With rev-vdW-DF2, we obtain for an ordered monolayer of the thiol C7H8S (R-SH → RS* + ½ H2, R = benzyl) on bare Cu(111) (4.55 molecules per nm², 2 per cell) (remark: this kind of calculation missed its lab check; without the metal adatoms that real thiolates bind; such changes were mostly too negative) a work function shift ΔΦ on coating of -1.16 eV.